Calculated properties

Na5AuCl4 (C2/m); DFT (r2SCAN); formation energy -1.69 eV per atom